Computed values

| compound | system | theory | remark | Fermi level above the amorphous Al2O3 VBM at which charge states 0 and -1 have equal formation energy [eV] |
|---|---|---|---|---|
| an O vacancy near the interface of amorphous Al2O3 on amorphous SiO2 | 2.6 Å into the amorphous Al2O3 from interface 1, at a site bonded to 3 Al | DFT (r2SCAN) | one site in one model; one charge is only metastable; the glass itself may hold the carrier; the same calculation in HSE06 missed its lab check | 5.05 |